Calculated properties

rVV10 predicts that GeSb2S2Te2 in R3m (+1% biaxial strain in the (0001) plane) has a volume of 29 Å³ per atom.
GFN1-xTB (tight binding) gives GeSi₇C₇Sn in P3m1, no. 156 a volume of 13 Å³ per atom.
HSE06@PBE predicts that a free-standing 2D crystal of ZnSnO₂ has an ionization potential of 6.0 eV.
DFT-r2SCAN gives TaNb₇N₈ in Pmm2, no. 25 a longest distance from Ta to its first shell of neighbours of 2.203 Å.